Calculated properties

chalcopyrite AgInTe2(110)/tetragonal HgCdTe2(100) [zincblende (110)], lattice match 2 | r2SCAN+rVV10 (remark: not checked against measurements) | VBO (film relative to the substrate): 0.10 eV | CBO (film relative to the substrate): 0.44 eV
amorphous-SiO2/mostly crystalline HfO2 interface with an oxide layer of Ca and Mg in a 50:50 ratio | r2SCAN with HSE06's opening (remark: a learned potential made the glass) | calculated slab bandgap: 4.888 eV
4H-SiC–a-Zr0.6Tm0.4O1.8 interface | r²SCAN (remark: a learned potential made the glass) | insulator density: 6.570 g/cm³ | ε∞ of the gate dielectric: 4.123
HfOs/4H-SiC(000-1) Schottky junction | r2SCAN with HSE06 band edges (remark: this method failed its lab check) | φBn: 1.77 eV | φBp: 1.37 eV
P63/mmc WSe2(0001) on Amm2 BaTiO3(100) | r2SCAN+rVV10 | ideal work of separation (W_sep): 0.51 J/m^2 | minimum distance across the interface d_min: 2.94 Å | interfacial dipole shift: -0.37 eV
SiC(110) (zinc blende structure)/Na(110) interface | r2SCAN+rVV10 with HSE06 band edges | φBn: 0.35 eV
ZrN/Ge(111) Schottky junction | r²SCAN | areal energy density of the interface: 1.80 J/m^2
TaMoN/BAs(001) Schottky junction | r²SCAN | areal energy density of the interface: 0.09 J/m^2
La2Ni3/GaAs(110) Schottky junction | r²SCAN | areal energy density of the interface: -1.62 J/m^2
Ni(001) on Sb2O3(100) (valentinite structure) | r2SCAN+rVV10 with HSE06 band edges | φBn: 1.27 eV
a-ZrO2/largely disordered BePt interface, interfacial oxygen 7 nm⁻² | r2SCAN with HSE06 band edges (remark: a learned potential made the glass; doubtful) | φBp: 3.22 eV
TiRe/AlN(000-1) Schottky junction | r2SCAN with HSE06 band edges (remark: this method failed its lab check) | φBn: 2.32 eV | φBp: 3.29 eV
monoclinic Y2SiO5(10-1)/orthorhombic Pb3O4(110) | r2SCAN+rVV10 with HSE06 band edges | VBO (film relative to the substrate): -1.59 eV | CBO (film relative to the substrate): 3.23 eV
RhSi on AlGaN2(000-1) | r2SCAN with HSE06 band edges (remark: this method failed its lab check) | φBn: 1.54 eV | φBp: 2.65 eV
junction between SiGe (28.125% Ge) and Si, (110) orientation, at the in-plane lattice constant of Si | HSE06+SOC | CBO (second layer relative to the first layer): -0.061 eV | VBO (first layer relative to the second layer): 0.308 eV | calculated energy gap of the first layer: 0.876 eV | calculated energy gap of the second layer: 1.123 eV
crystalline HfTaC2 on amorphous ZrO2 with 2 O/nm² between them | r²SCAN (remark: a learned potential made the glass) | Φm,vac (separated metal slab): 5.416 eV | work of adhesion Wad for rigid separation: 4.160 J/m^2